ditantalum nitride (space group P-3m1)
functional: r2SCAN + Boltzmann transport
remark: this method missed its lab check
phonon-limited resistivity at 673 K (along a): 56.1 μΩ cm
phonon-limited resistivity at 673 K (along c): 31.7 μΩ cm
phonon-limited resistivity at 673 K (averaged over directions): 44.7 μΩ cm